{"compound": "ferroelectric orthorhombic HfO2", "system": "Zr(Hf)-Y(Hf) associate, charge +1, spin 1, about C1 symmetry, nucleus: Hf with 7 O at 2.05 to 2.21 Å, 4.2 Å from the atom with the most spin", "method": "HSE06 hybrid DFT", "remark": "the electron may be partly the host's own", "net spin on the atom (in its Voronoi cell) [electrons]": -0.019, "net s spin on the atom (in its PAW sphere) [electrons]": -0.001, "net p spin on the atom (in its PAW sphere) [electrons]": -0.001, "net d spin on the atom (in its PAW sphere) [electrons]": -0.019}
{"compound": "amorphous In-Zn-O with In:Zn = 2:1", "system": "In atom (neighbours O at 2.11, 2.13, 2.14, 2.14 and 2.18 Å; nearest metal Zn at 3.14 Å; 4.79 Å from the defect) at an O vacancy holding one H (charge 0; as H on metal; the missing O was bonded to 2 In and 1 Zn; nearest metals In at 2.1 Å, In at 2.2 Å, Zn at 2.8 Å, In at 3.5 Å and Zn at 3.7 Å)", "method": "LAK on r2SCAN geometries", "remark": "a learned potential made the glass; it may ionize in a larger cell; this form is never the stable one in HSE06", "net s spin on the atom (in its PAW sphere) [electrons]": 0.003, "net p spin on the atom (in its PAW sphere) [electrons]": 0.000, "net d spin on the atom (in its PAW sphere) [electrons]": 0.000}
{"compound": "MoCo2B4", "space_group": "Immm", "system": "(001) top surface, current along [100], single crystal with fully diffuse surfaces", "method": "r2SCAN + a Boltzmann size-effect model", "remark": "not checked against measurements; its bulk resistivity comes from a calculation that missed its lab check", "thin-film resistivity at 295 K (5 nm thick) [μΩ cm]": 21.0, "thin-film resistivity at 295 K (10 nm thick) [μΩ cm]": 16.3, "thin-film resistivity at 295 K (20 nm thick) [μΩ cm]": 13.5}
{"compound": "P42/nmc-phase Hf0.5Zr0.5O2 whose cation sites are 6.25% La and whose anion sites are 3.12% H", "system": "unstressed, disorder represented by a single Hf15Zr15La2O62H2 quasirandom cell", "method": "DFT (PBEsol)", "remark": "not checked against measurements", "mean optical permittivity": 5.38}
{"compound": "a shorted capacitor of polar (Pca21) Hf0.5Zr0.5O2 (001) between Pd(110) electrodes", "system": "8 cation planes thick, ordered alloy, fcc Pd strained to fit the film, abrupt single-domain model, polarization counted from cubic fluorite", "method": "r2SCAN+rVV10", "remark": "not checked against measurements; an electrode reconstructed", "out-of-plane zero-field polarization of the structure in the film's middle (counted from cubic fluorite) [μC/cm²]": 59.3, "electric displacement field in the film's middle [μC/cm²]": 60.6, "out-of-plane strain in the film's middle (relative to the bulk at the same in-plane lattice) [%]": -0.3}
{"compound": "wurtzite AlN", "space_group": "P63mc", "system": "B on Al's site next to Ca on Al's site, charge 0, spin 1/2, about Cs symmetry, nucleus: B with 3 N at 1.44 to 1.54 Å, part of the defect, 2.84 Å from the atom with the most spin", "method": "r2SCAN on HSE06 geometries", "quadrupole coupling eQVzz/h of ¹¹B [MHz]": 3.39, "net spin on the atom (in its Voronoi cell) [electrons]": -0.003}
{"compound": "bilayer of GaSe-type GaInS2 (S-In-Ga-S from the bottom) on ZrS2 sliding from AbC AccA to AbC BaaB stacking", "system": "bottom-up stacking notation, uppercase anions, strained into a commensurate 1×1 cell", "method": "optB86b-vdW", "remark": "not checked against measurements; this method probably binds layers somewhat too strongly", "interlayer binding energy (in AbC AccA stacking) [meV/Å²]": 20.52, "sliding barrier (out of AbC AccA stacking) [meV per unit cell]": 20.32, "sliding barrier per area (out of AbC AccA stacking) [meV/Å²]": 1.725, "sliding barrier (out of AbC BaaB stacking) [meV per unit cell]": 6.70}
{"compound": "rhombohedral ZnInGaO4", "space_group": "R3m", "system": "Sn(Ga) center, ordered host, 1×10²⁰ defects per cm³ in charge state +1, excluding free-carrier scattering", "method": "PBEsol (partly with r2SCAN force constants) + T-matrix and Boltzmann transport", "remark": "the same calculation in r2SCAN missed its lab check on dopants that give free carriers; the defect's scattering is probably a little low; the real, disordered material conducts heat much less well", "mean phonon-defect scattering rate (1.5 THz) [ns⁻¹]": 0.83}